{"formula": "Ga4SnSb2Te", "sg": "I-42m", "case": "interstitial Ca", "xc": "the study of a defect (r2SCAN+rVV10, against HSE06's band edges)", "energy of formation of the defect with the Fermi energy at the gap centre, in the growth limit that favours it [eV]": 2.70, "midgap interstitial formation energy E_form relative to the elemental phase [eV]": -0.32}